{"compound": "HfSi2N4", "space_group": "R3m, #160", "system": "-1% equibiaxial strain in (11-20)", "method": "GFN1-xTB (tight binding)", "remark": "doubtful", "direction-averaged hole mass m_h (harmonic mean) [m₀]": 1.976}
{"compound": "LiMo3S6", "space_group": "P-3m1", "method": "GFN1-xTB (tight binding)", "bulk elastic modulus [GPa]": 56}
{"compound": "In2TeSe", "space_group": "P-6m2", "method": "LDA", "volume [Å^3/atom]": 31.4}
{"compound": "Sr2NbTiO6", "space_group": "P4/mmm, #123", "system": "+2.25% shear deformation between [110] and [001]", "method": "r2SCAN", "density of electronic states g(E) within roughly 0.2 eV on either side of the Fermi level [states/eV per atom]": 0.203}
{"compound": "LiNbSe3", "space_group": "R-3c, #167", "method": "MACE-MPA-0 (machine-learned potential)", "volume [Å^3/atom]": 23.3}
{"compound": "Nb2AlC MAX phase", "space_group": "P63/mmc, #194", "system": "-1.5% equibiaxial strain in (0001)", "method": "PBE", "strain along the (0001) plane normal [%]": 1.200}
{"compound": "TiTaCo8Cu2", "space_group": "R3m, #160", "system": "uniaxial [0001] strain of -2%", "method": "PBEsol", "volume [Å^3/atom]": 11.4}
{"compound": "BAl3As4", "space_group": "Amm2", "system": "Pm order", "method": "PET-OMat-S (machine-learned potential)", "volume [Å^3/atom]": 21.1}
{"compound": "Y4O3S3", "space_group": "P2/m, #10", "method": "r2SCAN", "length of lattice vector a [Å]": 6.583, "unit-cell parameter b [Å]": 3.634, "cell length c [Å]": 7.943, "crystal density [g/cc]": 4.435, "mean distance to the closest neighbouring atom [Å]": 2.411, "conventional unit-cell parameter β [degrees]": 100.0}
{"compound": "SnSi4CGe4", "space_group": "R3m", "system": "at 3 GPa", "method": "vdW-DF2", "volume [Å^3/atom]": 22.0}
{"compound": "rhombohedral BiFeO3", "space_group": "R3c, #161", "system": "+1% equibiaxial strain in (0001)", "method": "PBE", "strain along the (0001) plane normal [%]": -0.691}
{"compound": "TaWMo3P5", "space_group": "P3m1", "system": "-2.4% biaxial strain in the (10-10) plane", "method": "PET-MAD-S 1.6 (machine-learned potential)", "volume [Å^3/atom]": 14.3}
{"compound": "HfVN2", "space_group": "P4/mmm, #123", "system": "lattice parameters set to HfNbN2 values", "method": "PBE", "density of electronic states g(E) within roughly 0.2 eV on either side of the Fermi level [states/eV per atom]": 0.716, "Fermi velocity averaged over the Fermi surface [10⁵ m/s]": 3.504, "DOS spin polarization near E_F [%]": 52.40, "highest spin magnetic moment among all atomic sites [Bohr magnetons]": 1.397}
{"compound": "body-centered cubic Ni", "method": "SCAN", "total magnetic moment per atom [μB/atom]": 0.61, "expt.": "Ni (bcc, Im-3m): saturation moment per atom 0.52 μB (film under 3.5 nm thick on GaAs(001))"}
{"compound": "Fe2CoNi", "space_group": "P2/m, #10", "system": "uniaxial [010] strain of +2%", "method": "EAM (force field)", "energy relative to the unstrained structure [meV atom⁻¹]": 1.960, "uniaxial stress (tension positive) [GPa]": 2.836}
{"compound": "ordered W0.5Mo0.5S2", "space_group": "P-6m2, #187", "method": "PBE+D3(BJ)", "length of lattice vector a [Å]": 3.151, "cell length c [Å]": 12.11, "crystal density [g/cc]": 6.508, "mean distance to the closest neighbouring atom [Å]": 2.403}